First-principles data

## W2GeSi3 (space group P2/m), neutral Ge-on-Si antisite (next to 1 Ge, 4 Si and 5 W), 24-atom cell, from the pure elements
revTPSS results
remark: doubtful: it includes the strain energy of another functional's geometry
ΔE_f: 0.66 eV

## graphite (C) (space group P63/mmc), neutral C vacancy (site 1 of 2), 48-atom cell, from the pure elements
TPSS results
remark: doubtful: it includes the strain energy of another functional's geometry
ΔE_f: 8.01 eV

## CSi5 (space group P3m1), neutral Si vacancy (site 1 of 5), 24-atom cell, Si-rich
LDA results
remark: doubtful: it includes the strain energy of another functional's geometry
ΔE_f: 2.30 eV

## zirconium molybdenum nitride (ZrMoN2) (space group P-6m2), neutral missing zirconium atom (VZr), 36-atom simulation cell, with respect to the elemental phases
WC results
remark: doubtful: it includes the strain energy of another functional's geometry
ΔE_f: 1.53 eV